| Compound | System | Theory | Remark | Result |
|---|---|---|---|---|
| gaseous ZrH2F2⁻ | doublet, anion of: difluorodihydridozirconium | ωB97X-D3(BJ) | - | Zr-H distance (center to ligand) 1.928 Å; Zr-F distance (center to ligand) 1.981 Å; F-Zr-F angle 131 degrees; F-Zr-H angle 102 degrees; H-Zr-H angle 119 degrees |
| gaseous ZrHF | name: fluorohydridozirconium | ωB97X-D3(BJ) | - | Zr-H distance 1.874 Å; Zr-F distance 1.904 Å; F-Zr-H angle 121 degrees |
| gaseous ZrH3 | - | PBE0-D3(BJ) | - | Zr-H distance (centre to ligand) 1.856 Å; intrinsic atomic orbital charge on the central Zr 1.02 e; Bader charge on the central Zr 1.71 e |
| gaseous ZrHCl2⁻ | triplet, anion of: dichlorohydridozirconium | ωB97X-D3(BJ) | a ground state's spin is unsure | Zr-H distance 1.928 Å; Zr-Cl distance (center to ligand) 2.448 Å; Cl-Zr-Cl angle 137 degrees; Cl-Zr-H angle 111 degrees |
| gaseous ZrHCl3⁺ | doublet, rearranged, cation of: trichlorohydridozirconium | ωB97X-D3(BJ) | - | Zr-H distance 3.158 Å; shortest Zr-Cl distance 2.273 Å |
| gaseous ZrH2F⁻ | triplet, anion of: fluorodihydridozirconium | ωB97X-D3(BJ) | a ground state's spin is unsure | Zr-H distance (center to ligand) 1.970 Å; Zr-F distance 1.973 Å; smallest F-Zr-H angle 121 degrees; largest F-Zr-H angle 122 degrees; H-Zr-H angle 113 degrees |
| gaseous ZrH(NHMe)3 | name: hydridotris(methylamido)zirconium | ωB97X-D3(BJ) | - | Zr-H distance (center to ligand) 1.892 Å; Zr-N distance (center to ligand) 2.027 Å; H-Zr-N angle 106 degrees; N-Zr-N angle 113 degrees |
| gaseous ZrH3(SH) | name: trihydrido(sulfanyl)zirconium | ωB97X-D3(BJ) | - | Zr-H distance (center to ligand) 1.845 Å; Zr-S distance 2.394 Å; smallest H-Zr-H angle 109 degrees; largest H-Zr-H angle 111 degrees; smallest H-Zr-S angle 107 degrees; largest H-Zr-S angle 109 degrees |
| gaseous ZrHF⁻ | doublet, anion of: fluorohydridozirconium | ωB97X-D3(BJ) | - | Zr-H distance 1.928 Å; Zr-F distance 1.950 Å; F-Zr-H angle 127 degrees |
| the gas-phase ligand exchange ZrF4 + Si2H6 → ZrHF3 + SiH3SiH2F | - | ωB97X-D3(BJ) | - | Zr-H distance (new bond in the first product) 1.85 Å; Zr-H Mayer bond order (new bond in the first product) 0.97; Hirshfeld charge on the Zr in the first product 0.95 e; Si-F distance (new bond in the second product) 1.61 Å; Si-F Mayer bond order (new bond in the second product) 1.06; Hirshfeld charge on the Si at the reaction site in the second product 0.33 e |
| gaseous ZrHF3 | name: trifluorohydridozirconium | ωB97X-D3(BJ) | - | Zr-H distance 1.846 Å; Zr-F distance (center to ligand) 1.896 Å; F-Zr-F angle 112 degrees; F-Zr-H angle 107 degrees |